Simulation summary

Q: What does HSE06 give for F on N's site next to Li on Ga's site in wurtzite GaN [P63mc] (charge +1, spin 1/2, about Cs symmetry, nucleus: Ga with 4 N at 1.92 to 1.96 Å, 1.95 Å from the atom with the most spin, mean of 2 alike)?
A: The ⁶⁹Ga quadrupole coupling constant is 16.0 MHz, the asymmetry of the EFG tensor is 0.39, the spin density integrated over the atom's Voronoi cell is -0.006 electrons, the Ns↑ − Ns↓ in the atom's PAW sphere is -0.005 electrons, the integrated p spin density inside the atomic PAW sphere is -0.011 electrons and the d-orbital spin population in the atom's PAW sphere is 0.008 electrons.